BaN6 (space group No. 11) | r²SCAN (remark: doubtful: two programs disagree under PBEsol) | E_f: -0.24 eV atom⁻¹; vs experiment: formation enthalpy -22.2 kJ/mol (298 K)